Simulation summary

| crystal | space group | case | functional | remark | result |
|---|---|---|---|---|---|
| added chlorine atom in amorphous W$_2$N | - | mean over cells, without zero-point energy | DFT-r2SCAN | not checked against measurements; the glass itself settled at a site, which makes this unsure; a cell of the glass isn't fully settled; the settled glass's own saddles weren't calculated, which makes the barrier unsure; a most stable site has a host atom moved to another place, and a lower one may have been missed; an unconverged hop may be higher; the glass itself settled at a saddle, which makes this unsure; leaves out a cell with no converged saddle; for H in metallic glasses such barriers are mostly above the measured ones; a learned potential made the glass | energy barrier to diffusion E$_{diff}$ 4.01 eV |
| surface decomposition of CH$_2$CH* to C$_2$H$_2$* + H* on the Al termination of NiAl(100) | - | - | harmonic transition-state theory on rev-vdW-DF2 | this method missed its lab check on barriers | log10 k$_f$(200 °C) in s⁻¹ 8.1; log10 k$_f$(300 °C) in s⁻¹ 8.9; log10 k$_f$(400 °C) in s⁻¹ 9.5; lg(k$_{rev}$/s⁻¹) at 300 °C, site-normalised, unit coverages 5.3 |
| AlN | P63mc | Se on N's site at the threading screw (c-type) dislocation, Burgers vector [0001], line along [0001], lowest core structure found, one defect per 10.0 Å of line | DFT-r2SCAN | not checked against measurements | core-site defect level (+1/0) above bulk E$_v$ 3.29 eV; charge transition level ε(+1/0) in the bulk, relative to the VBM 4.60 eV |
| Mg_3 on Si(111):CH$_3$, one CH$_3$ per outermost Si atom | - | lowest form found, unreacted with the surface | r2SCAN+rVV10 | this method missed its lab check | energy gain per atom on clustering of isolated adatoms (positive if clustering is favourable) 0.22 eV; energy to remove one atom from the cluster as an isolated adatom 0.52 eV; ΔE per atom relative to bulk metal 1.48 eV; cohesive energy per atom of the adsorbed cluster, including its bonding to the surface, vs. free atoms (positive = bound) 0.34 eV |
| Ti2CN | I41/amd | Cl trapped at a vacancy of N, Cl next to 6 Ti and 8 C and 4 N | RPBE on rescaled r2SCAN geometries | not checked against measurements; the lowest interstitial has a host atom off its site, which may take a high barrier to reach; in the undisturbed crystal it would dissolve less, bind to vacancies much more strongly and perhaps move faster; the small cell strains the interstitial, raising its energy | E$_b$ of interstitial Cl to the vacancy (no ZPE, E$_b$ > 0 for attraction) 5.30 eV; E$_b$(Cl–vacancy) for interstitial Cl (positive = bound, incl. r²SCAN ZPE) 5.30 eV |
| Al(N(CH3)2)2I adsorbed on Al/Cu-terminated θ-CuAl2(101) | - | - | rev-vdW-DF2 | this method missed its lab check on binding energies | harmonic free energy of adsorption at 10 Pa and 200 °C -0.89 eV; harmonic free energy of adsorption at 10 Pa and 300 °C -0.57 eV; harmonic free energy of adsorption at 10 Pa and 400 °C -0.25 eV |
| GB diffusion of Ta in the Σ5 (310)[001] symmetric tilt GB of fcc Rh | - | - | DFT-r2SCAN | this method missed its lab check | relative stability of substitutional Ta (energy above the lowest-energy Ta state there) 0.00 eV; energy of the Ta_Rh–v_Rh pair above the most favourable Ta configuration there 1.37 eV; ΔE of the Ta interstitial or interstitialcy vs. the most stable Ta configuration there 1.09 eV |
| gaseous c-C4F7 | - | name: heptafluorocyclobutyl radical | binary-encounter-Bethe (BEB) theory on G0W0 levels//ωB97X-D3(BJ) | not checked against measurements | total ionisation cross section σ$_{ion}$ for 100 eV electrons 13.8 Å²; total ionisation cross section σ$_{ion}$ for 200 eV electrons 12.8 Å²; total ionisation cross section σ$_{ion}$ for 500 eV electrons 8.53 Å²; total ionisation cross section σ$_{ion}$ for 1000 eV electrons 5.45 Å² |
| SiCl2N(CH3)2 adsorbed on Si-terminated HfSi(210) (axes b < c < a) | - | - | RPBE//rev-vdW-DF2 | the same calculation in rev-vdW-DF2 missed its lab check; some starts fell apart, so it may be short-lived | formation energy, gas references CH$_4$, NH$_3$, SiH$_4$, HCl and H$_2$ -0.09 eV |
| hydrogenated amorphous silicon carbide (SiC:H) with 42% H (modelled as Si40C44H60) | - | reaction Si-H + CH3OH → Si-OCH3 + H2 of one molecule with one Si-H bond, at one 1.48 Å bond picked as typical, with the attacked Si bonded to 1 H and 3 C, and the leaving H to 1 Si, in the product | r2SCAN+rVV10 | the glass is a bond-switching model | attacked-Si Bader charge 2.86 e; net atomic charge of the molecule's O from Bader analysis -1.39 e |
| amorphous Ta$_2$O$_5$ surface with OH at an areal density of 4.7 nm⁻² | - | surface Ta atom (bonded to 5 O, and to N of the adsorbate; 3.7 Å below the adsorbate-free surface's top heavy atom) beside the adsorbed product of the step O-Ti(NMe2)3* + H2O → O-Ti(NMe2)2(OH)* + HNMe2 (earlier: Ti(NMe2)4 binds at O-H and loses NMe2 as HNMe2), coverage 0.79 per nm² | PBEsol ΔSCF on r2SCAN+rVV10 geometries | its lab check passed, but had no case like this; one small patch, and a learned potential made the glass; the surface is metastable, as it has a lower form; the product may have lower forms; less sure for a transition metal in a compound | XPS chemical shift of Ta 4f7/2 from the substrate component -0.34 eV |
| TiB2 | P6/mmm | Zn migration by the interstitial mechanism | RPBE on r2SCAN geometries | not checked against measurements; may not be converged with the cell's size | formation energy of the highest transition state for Zn migration, referenced to bulk Zn 10.62 eV |
| single adatom of W on Ru(0001) with one quarter of its top-layer sites taken by Pt | - | - | RPBE | not checked against measurements; the added element's arrangement is assumed | adatom migration barrier for hopping in the most favorable direction 1.232 eV |
| W$_2$N (ditungsten nitride) | I4$_1$/amd, tetragonal | Co$_{i}$ migration | RPBE on r2SCAN geometries | not checked against measurements; the host's order may not be its lowest; a lower, disordered structure isn't counted | migration barrier in all three dimensions 1.98 eV; formation energy of the highest transition state for Co migration, referenced to bulk Co 5.06 eV |
| amorphous InGaZnO$_4$ with a low mass density of 5.24 g cm⁻³ | - | In atom (neighbours O at 2.03, 2.03, 2.13, 2.14 and 2.63 Å; nearest metal In at 3.36 Å; 5.6 Å from the defect) at an O vacancy holding one H (charge 0; as H on metal; the missing O was bonded to 2 Ga and 1 Zn; nearest metals Ga at 1.8 Å, Ga at 1.8 Å, In at 3.0 Å, Zn at 3.1 Å and Zn at 4.0 Å) | LAK on r2SCAN geometries | not checked against measurements; a learned potential made the glass; the isotropic part lacks core polarization; this form is never the stable one in HSE06 | isotropic ¹¹⁵In HFCC 21.6 MHz; ¹¹⁵In hyperfine coupling tensor principal component (smallest in magnitude) 20.2 MHz; principal value of A(¹¹⁵In) with the second-largest magnitude 21.2 MHz; principal value of A(¹¹⁵In) with the largest magnitude 23.4 MHz |
| hafnon (hafnium silicate) | - | Ni replacing Hf, charge -2, spin 1, about C2v symmetry, nucleus: Si with 4 O at 1.61 to 1.64 Å, 3.71 Å from the atom with the most spin, mean of 2 alike | DFT-HSE06 | the isotropic part lacks core polarization | ²⁹Si HFC A$_{xx}$ (principal value of smallest magnitude) -1.04 MHz; intermediate-magnitude principal value of the ²⁹Si hyperfine tensor -1.13 MHz; ²⁹Si A-tensor eigenvalue of greatest magnitude -2.37 MHz |
| substitutional F at the O site in a-InGaZnO with In:Ga:Zn = 2:3:1 | - | mean over sites | HISS | a learned potential made the glass; not checked against measurements; a lower hop is often missed; one hop doesn't show how mobile it is | lowest single-hop migration barrier of F, charge +1 1.66 eV |
| HfZrO$_4$ (HZO) | Pc, monoclinic | N-Ta pair (N$_{O}$–Ta$_{Hf}$), polar orthorhombic phase, Hf and Zr in alternate (001) planes, charge +1, spin 1/2, on the O site with 2 Hf and 1 Zr at a mean 2.11 Å, about C1 symmetry, nucleus: Hf with 6 O at 2.03 to 2.24 Å and 1 N at 2.25 Å, 2.25 Å from the atom with the most spin | DFT-HSE06 | hardly checked against measurements for such a metal; this charge is never the stable one; the isotropic part lacks core polarization | ¹⁷⁷Hf Fermi contact hyperfine interaction -15.6 MHz; dipolar ¹⁷⁷Hf hyperfine coupling constant T (A∥ = a$_{iso}$ + 2T) -0.59 MHz |
| amorphous Ga-Zn oxide (Ga:Zn = 1:5) | - | Zn atom (bonded to 4 O; 3.39 Å from the defect) at an O vacancy (charge 0; the missing O was bonded to 1 Ga and 3 Zn; nearest metals Ga at 1.4 Å, Zn at 1.7 Å, Zn at 2.0 Å, Zn at 2.3 Å and Zn at 3.4 Å) | LAK on r2SCAN geometries | such values missed their lab check; a learned potential made the glass | C_Q (e²qQ/h) of ⁶⁷Zn -11.2 MHz |
| Ge$_3$N$_4$ (germanium nitride) | P6$_3$/m, hexagonal | β-Si3N4-type structure, in tension along [10-10], other stresses relaxed | DFT-r2SCAN | - | smallest germanium–nitrogen separation at maximum stress between atoms that were neighbours at zero strain 1.85 Å; length of the longest original Ge–N bond at the stress maximum 2.17 Å |
| Cu(111) (clean surface) | - | Ga atom (bonded to 3 Cu of the surface) of reacted GaI3 (split into GaI (on Cu) and 2 × I (on Cu)), coverage 1.14 per nm² | r2SCAN ΔSCF on r2SCAN+rVV10 geometries | not checked against measurements; other products may be lower | work-function-corrected Ga 2p3/2 binding energy shift vs. Ga with 3 bonded I neighbours in GaI$_3$ vapour (Φ of the adsorbate-free surface added) -3.75 eV; initial-state Ga 2p3/2 binding energy shift (vs. Ga bound to 3 I in gaseous GaI$_3$, work function of the adsorbate-free surface added) -1.03 eV; final-state (FS) term of the Ga 2p3/2 CLS (ref. Ga bound to 3 I in GaI$_3$ gas, adsorbate-free surface WF added) -2.72 eV |
| amorphous indium-zinc oxide (1:3 In:Zn) | - | O atom (bonded to 1 In and 3 Zn; 3.66 Å from the defect) at interstitial H (charge -1; as a hydroxyl; nearest metals Zn at 2.4 Å, Zn at 2.9 Å, In at 2.9 Å, Zn at 2.9 Å and In at 3.0 Å) | DFT-r2SCAN | such values missed their lab check; a learned potential made the glass; it may ionize in a larger cell; metals trap two of the electrons, and in HSE06 such forms are almost never as stable as charge +1; includes a lasting rearrangement of the glass | C_Q (e²qQ/h) of ¹⁷O -1.54 MHz; electric field gradient asymmetry parameter 0.89 |
| magnesium- and tungsten-codoped wurtzite GaN, with 6.25% and 2.08% of cation sites occupied, respectively | - | stress-free, one quasi-random Ga44Mg3WN48 cell, lowest unconstrained path found for polarization reversal in 48 formula units | DFT-r2SCAN | not checked against measurements | energy barrier for polarization reversal 101.3 meV per formula unit |
| gas-phase oxidative addition Rh(MeCp) + CH4 → RhH(MeCp)(CH3) | - | - | ωB97M-V//ωB97X-D3(BJ) | this method missed its lab check on activation energies | H(TS) − ΣH(isolated starting reactants) at 298 K for step 2 of 2 on the singlet path 8.1 kJ mol⁻¹ |